## Ti4CN3 [P2/m]
DFT-PBEsol results
DOS near EF (about ±0.2 eV): 0.345 states/eV per atom
G_Hill: 160.9 GPa
Hill Young's modulus EH: 406.1 GPa
polycrystalline Poisson's ratio ν (Hill average): 0.262
speed of sound (longitudinal, polycrystalline): 9.625 km s⁻¹
speed of sound (shear waves, polycrystal): 5.467 km s⁻¹

## Hf3In [Pm-3n], under an applied pressure of 6 GPa
HSEsol+SOC results
DOS near EF (about ±0.2 eV): 0.654 states/eV per atom

## MgTiGa2 [P4/mmm]
DFT-PBEsol results
DOS near EF (about ±0.2 eV): 0.371 states/eV per atom
⟨vF⟩: 5.277 10⁵ m/s
G_Hill: 66.24 GPa
Hill Young's modulus EH: 160.5 GPa
stiffness matrix element C11: 174.0 GPa
stiffness matrix element C12: 35.42 GPa

## Ta3TiMo2 [P4/mmm]
optB88-vdW results
DOS near EF (about ±0.2 eV): 1.171 states/eV per atom

## VCoGa2 [P4/mmm]
DFT-PBEsol results
DOS near EF (about ±0.2 eV): 0.625 states/eV per atom
⟨vF⟩: 2.986 10⁵ m/s
G_Hill: 78.03 GPa
Hill Young's modulus EH: 204.4 GPa
stiffness matrix element C11: 284.9 GPa
stiffness matrix element C12: 101.1 GPa

## ordered Ta0.5Nb0.5W3 [P4/mmm]
DFT-r2SCAN results
remark: doubtful: the k-mesh, or the interpolation on it, may be too coarse
DOS near EF (about ±0.2 eV): 0.356 states/eV per atom

## Ti6AlSi [P-6m2]
DFT-PBEsol results
DOS near EF (about ±0.2 eV): 0.771 states/eV per atom
G_Hill: 35.17 GPa
Hill Young's modulus EH: 96.88 GPa
stiffness matrix element C11: 165.7 GPa
stiffness matrix element C12: 142.3 GPa
stiffness matrix element C13: 78.86 GPa

## VAuAl [P63/mmc]
DFT-r2SCAN results
remark: not the ground state
DOS near EF (about ±0.2 eV): 0.445 states/eV per atom
spin polarisation in the vicinity of the Fermi level: 31.58 %
maximum spin magnetic moment on a single atom: 2.429 Bohr magnetons

## ordered PtNiGe0.5Si0.5 [P4mm]
DFT-HSE06 results
DOS near EF (about ±0.2 eV): 0.095 states/eV per atom

## NbNiSi [P4/nmm]
DFT (LDA) results
DOS near EF (about ±0.2 eV): 0.783 states/eV per atom

## GaSi5 [P-3m1]
DFT (LDA) results
DOS near EF (about ±0.2 eV): 0.445 states/eV per atom

## LaCu2Al3 [P6/mmm]
DFT (LDA) results
DOS near EF (about ±0.2 eV): 0.312 states/eV per atom